Computed values

the K–Sn pair (neutral atoms, isolated) (lowest electronic state found, spin-unrestricted) was studied in scalar-relativistic r2SCAN, where its 2M_S at R = 0.25 Å equals 1, its 2M_S at R = 0.3 Å equals 1, its 2M_S at R = 0.35 Å equals 1, its 2M_S at R = 0.4 Å equals 1, its 2M_S at R = 0.45 Å equals 1 and its 2M_S at R = 0.5 Å equals 3. the Ge–Os pair (neutral atoms, isolated) (lowest electronic state found, spin-unrestricted) was studied in scalar-relativistic LDA (remark: unlike r2SCAN's), where its 2M_S at R = 0.35 Å equals 0.00. an isolated pair of neutral Br and Y atoms (lowest electronic state found, spin-unrestricted) was studied in scalar-relativistic r2SCAN, where its 2M_S at R = 2.2 Å equals 0.00. Within scalar-relativistic r2SCAN, the B–Zr pair (neutral atoms, isolated) (lowest electronic state found, spin-unrestricted) is found to have a 2M_S at R = 0.4 Å of 1, a 2M_S at R = 0.45 Å of 1, a 2M_S at R = 0.5 Å of 1, a 2M_S at R = 0.6 Å of 1, a 2M_S at R = 0.7 Å of 1 and a 2M_S at R = 0.8 Å of 1. the Cl–Cu pair (neutral atoms, isolated) (lowest electronic state found, spin-unrestricted) was studied in scalar-relativistic r2SCAN, where its 2M_S at R = 1.1 Å equals 0.00, its 2M_S at R = 1.2 Å equals 0.00, its 2M_S at R = 1.3 Å equals 0.00, its 2M_S at R = 1.4 Å equals 0.00, its 2M_S at R = 1.5 Å equals 0.00 and its 2M_S at R = 1.6 Å equals 0.00. the Pd–Tl pair (neutral atoms, isolated) (lowest electronic state found, spin-unrestricted) was studied in scalar-relativistic r2SCAN, where its 2M_S at R = 1.6 Å equals 1, its 2M_S at R = 1.8 Å equals 1, its 2M_S at R = 2 Å equals 1, its 2M_S at R = 2.2 Å equals 1 and its 2M_S at R = 2.4 Å equals 1. Within scalar-relativistic r2SCAN, an isolated pair of neutral Na and Ar atoms (lowest electronic state found, spin-unrestricted) is found to have a 2M_S at R = 3 Å of 1 and a 2M_S at R = 3.25 Å of 1. Within scalar-relativistic LDA, the Mn–Ru pair (neutral atoms, isolated) (lowest electronic state found, spin-unrestricted) (remark: unlike r2SCAN's) is found to have a 2M_S at R = 1.3 Å of 1 and a 2M_S at R = 1.6 Å of 1. the Tc–Tl pair (neutral atoms, isolated) (lowest electronic state found, spin-unrestricted) was studied in scalar-relativistic r2SCAN, where its 2M_S at R = 0.4 Å equals 2, its 2M_S at R = 0.45 Å equals 4, its 2M_S at R = 0.5 Å equals 2, its 2M_S at R = 0.6 Å equals 0.00, its 2M_S at R = 0.7 Å equals 0.00 and its 2M_S at R = 0.8 Å equals 0.00. the B–Ta pair (neutral atoms, isolated) (lowest electronic state found, spin-unrestricted) was studied in scalar-relativistic LDA (remark: unlike r2SCAN's), where its 2M_S at R = 1.4 Å equals 0.00 and its 2M_S at R = 1.8 Å equals 2. Within scalar-relativistic PBE0, an isolated pair of neutral Mg and Cs atoms (lowest electronic state found, spin-unrestricted) (remark: unlike r2SCAN's) is found to have a 2M_S at R = 0.9 Å of 1. Within scalar-relativistic PBE0, the Fe–Os pair (neutral atoms, isolated) (lowest electronic state found, spin-unrestricted) (remark: unlike r2SCAN's) is found to have a 2M_S at R = 1.6 Å of 2.